Computed values

We ran DFT-r2SCAN on the Ge (111)/PdSi interface and found that its interface energy is 0.61 J/m². When B2 TiTc (110) on top of cubic InP (110) is calculated with r2SCAN+rVV10 with HSE06 band edges (remark: this method failed a lab check: a barrier's change between two metals on one substrate), the electron barrier is -0.03 eV and the hole barrier is 1.41 eV. We ran r2SCAN+rVV10 with HSE06 band edges on cubic TiN (100) on top of orthorhombic Rh2S3 (100) (remark: this method failed a lab check: a barrier's change between two metals on one substrate) and found that its electron barrier is 0.49 eV and its hole barrier is 0.66 eV. We ran r2SCAN+rVV10 on I4/mcm Pt3Ge(101) on Fm-3m Rh(111) and found that its work of separation is 4.02 J/m², its shortest distance across is 2.55 Å and its contact potential is 0.15 eV. When cubic AuZn (100) on top of rhombohedral BaSiF6 (10-10) is calculated with r2SCAN+rVV10 with HSE06 band edges (remark: this method failed a lab check: a barrier's change between two metals on one substrate), the electron barrier is 3.61 eV and the hole barrier is 6.71 eV. When P3221 SiO2(10-10) on P-6m2 WC(11-20) is calculated with r2SCAN+rVV10 (remark: this method missed its lab check), the electronic permittivity of the film along the normal is 2.43. We ran r2SCAN+rVV10 with HSE06 band edges on P31c Si3N4(10-10) on Fm-3m Mg2Si(110) and found that its valence offset (film less substrate) is -2.15 eV and its conduction offset (film less substrate) is 3.46 eV. When Fm-3m Cu(100) on Pnma TiSi(110) is calculated with r2SCAN+rVV10, the work of separation is 3.02 J/m², the shortest distance across is 2.31 Å and the contact potential is 0.49 eV.